Simulation summary

compound	symmetry	case	functional	remark	result
CsAsCl$_{6}$	F$\bar{4}$3m, #216	at the lattice parameters of CsVCl$_{6}$	DFT-PBEsol	doubtful	hole mass (harmonic mean over directions) 2.033 m_e
Ca$_{2}$SF$_{2}$	P$\bar{3}$m1, #164	-	DFT-PBEsol	-	volume 16.9 Å³/atom
indium aluminum selenide (InAlSe$_{3}$)	Cmc2$_{1}$, #36	+1.5% (010) biaxial strain	DD-RSH-CAM	-	computed band gap 2.24 eV
C$_{10}$H$_{10}$Cl$_{4}$N$_{2}$Zn	P2$_{1}$/c, #14	-	HSE06+D3(BJ)	doubtful: the cell isn't fully relaxed	formation energy -0.32 eV/atom